Calculations on WMoTe4 (Pm) with PBE+D3(BJ) yield a shortest Mo nearest-neighbour distance of 2.697 Å and a maximum first-shell Mo–neighbour separation r_max of 2.873 Å.
Calculations on WMo₃ (#12) with r²SCAN yield a shortest Mo nearest-neighbour distance of 2.733 Å and a maximum first-shell Mo–neighbour separation r_max of 2.741 Å.
With r²SCAN+D3(BJ), we obtain for WMoS₂Se₂ (#6) a shortest Mo nearest-neighbour distance of 2.404 Å and a maximum first-shell Mo–neighbour separation r_max of 2.530 Å.
Calculations on WMoSSe₃ (#8) with PBE+D3(BJ) yield a shortest Mo nearest-neighbour distance of 2.411 Å and a maximum first-shell Mo–neighbour separation r_max of 2.538 Å.